[r²SCAN] La₃Ni₂PtSn₃ (space group P-62m, No. 189): states at the Fermi level = 0.26 per eV per atom
[r²SCAN] CaCoIrB₂ (space group I-4m2, No. 119): states at the Fermi level = 0.15 per eV per atom
[r²SCAN] Ba2PtIn3 (space group Cm): states at the Fermi level = 0.31 per eV per atom
[r²SCAN] Sr₂CoGa₃ (space group P6₃/mmc, No. 194): states at the Fermi level = 0.47 per eV per atom